Calculated properties

a bilayer of α-In2Se3 (fourfold side down) sliding from AbBcA BaAcB to AbBcA CbBaC stacking, sites lettered from the bottom, anions in capitals | r²SCAN+rVV10 (remark: not checked against measurements) | magnitude of the electrostatic potential step across a lone α-In2Se3 layer on this lattice 1.364 V